Formula & Symmetry & Theory & Remark & Mean electron mass [m_e] \\
\hline
SiTe2 & I-42d & PBEsol & doubtful & 0.37 \\